Formula & Symmetry & Functional & Result \\
\hline
Nb$_{2}$ZrBa$_{3}$O$_{9}$ & #194 & DFT-HSE06 & calculated band gap 1.35 eV \\
(110)-oriented RhZrSb surface & #216 & DFT-r2SCAN & valence band maximum below the vacuum level 4.09 eV \\